Computed values

ordered SrSe₀.₂₅Te₀.₇₅ [Cmmm], in the Ca₄SeTe₃ lattice | DFT (PBEsol) | mean distance to the nearest neighbour: 3.064 Å | mean distance from the Sr site to its 6 nearest neighbours: 3.100 Å
InB3AsSb3 [Amm2] | r2SCAN meta-GGA (remark: doubtful) | extinction coefficient at 589 nm: 0.400
CdCl₂ (cadmium dichloride), two-dimensional structure | r2SCAN meta-GGA | mean distance to the nearest neighbour: 2.651 Å | height between the outermost atoms: 2.888 Å | lattice constant a: 3.850 Å | mean distance from the Cl site to its 3 nearest neighbours: 2.651 Å
Ba2 O8 Sn1 Ti2 [C2/m] | r2SCAN meta-GGA | volume: 15.1 Å³/atom
ordered CaS₀.₅Se₀.₅ [I-42d] | DFT (PBEsol) | density: 2.458 g/cm³ | mean distance to the nearest neighbour: 2.730 Å | lattice constant a: 6.395 Å | lattice constant c: 12.63 Å | mean distance from the Ca site to its 4 nearest neighbours: 2.759 Å
Co1 Rh1 Ta1 Zn1 [F-43m] | DFT-LDA | magnetic moment: 0.00 μB/atom
C1 Ge3 Pb8 [P3m1] | DFT-LDA | density of states within about 0.4 eV of the Fermi level: 0.320 states/eV per atom
Al5 As1 Ga3 N7 [P3m1] | HSE06 hybrid DFT | density of states within about 0.4 eV of the Fermi level: 0.048 states/eV per atom
VS (vanadium(II) sulfide) [Fm-3m] | r2SCAN meta-GGA (remark: not the ground state; doubtful) | energy relative to the Pnma structure: -42.79 meV/atom
ordered Ga₀.₆Al₀.₄P₀.₈As₀.₂ [R3m], in the In₃Al₂P₄As lattice | r2SCAN meta-GGA | electron effective mass: 0.08 m_e
Bi4 S1 Sc5 [I4/mmm] | r2SCAN meta-GGA | volume: 25.4 Å³/atom
Al2 Co4 Fe1 Mo1 [R-3m] | DFT (PBEsol) | formation energy: -0.27 eV/atom
O8 Pb1 Sn3 [Pm], under biaxial strain of +2% in the (001) plane | revTPSS | volume: 12.5 Å³/atom
cubic perovskite potassium metaniobate, +0.5% uniaxial strain parallel to [001] | r2SCAN meta-GGA (remark: doubtful: two programs disagree under PBEsol) | extinction coefficient at 193 nm: 0.323
Rb2 Sb2 Si1 [Ibam], under biaxial strain of +0.5% in the (010) plane | DFT (PBEsol) | volume: 38.4 Å³/atom
Rb3 Se4 Ta1 [I-43m] | r2SCAN meta-GGA | formation energy: -1.32 eV/atom
BiTe [Fm-3m], +1.5% biaxial strain in the (001) plane | r2SCAN meta-GGA | density of states within about 0.2 eV of the Fermi level: 0.802 states/eV per atom | mean Fermi velocity: 11.50 10⁵ m/s | energy relative to the unstrained cell: 5.604 meV/atom | mean in-plane stress, positive in tension: 1.734 GPa
LuYAsSb [R3m], on the lattice of LaYAsSb | r2SCAN meta-GGA | elastic constant C33: 93.32 GPa | elastic constant C44: 38.83 GPa | Poisson's ratio (Hill average): 0.166 | longitudinal speed of sound in a polycrystal: 3.797 km/s | transverse speed of sound in a polycrystal: 2.403 km/s | elastic Debye temperature: 253.9 K
anti-Ruddlesden-Popper Sr₄Sb₂O | TASK | calculated band gap: 2.01 eV
Au4 Ti1 Zn3 [I4/mmm] | DFT (PBEsol) | spin polarisation near the Fermi level: 7.39 %
Co1 Pd3 [R-3m], pressurized to 5 GPa | DFT-LDA | calculated band gap: 0.00 eV
Hf4C2AsSe [P-6m2] | v2-sregTM | density of states within about 0.2 eV of the Fermi level: 0.323 states/eV per atom
LaPd4Ga [Cmmm] | r2SCAN+rVV10 | density of states within about 0.2 eV of the Fermi level: 0.294 states/eV per atom
ordered K₀.₅Na₀.₅CuTe₀.₅Se₀.₅ [P-3m1] | HSEsol | calculated band gap: 0.77 eV